rMS-RPBEl run on orthorhombic Ag2Cs2Se4Ti (space group C222) finished: formation energy = -0.9 eV/atom
DFT (PBEsol) run on tetragonal CaLi2Sb2Zn (space group P-4m2) finished: elastic constant C13 = 24.42 GPa, elastic constant C33 = 68.15 GPa, elastic constant C44 = 12.13 GPa, Poisson's ratio (Hill average) = 0.311, longitudinal speed of sound in a polycrystal = 3.831 km/s, transverse speed of sound in a polycrystal = 2.006 km/s
MS-PBEl run on La2Ru2GeSi (space group P4mm), at 6 GPa finished: calculated band gap = 0.0 eV
DFT (r2SCAN) run on tetragonal AlAuMg4 (space group I422) finished: calculated band gap = 0.0 eV